cementite-type PPd3 by DFT (r2SCAN) -> DOS at the Fermi level 0.32 per eV per atom
AlCu4LaSc2 (R-3m, #166) by DFT (r2SCAN) -> DOS at the Fermi level 0.63 per eV per atom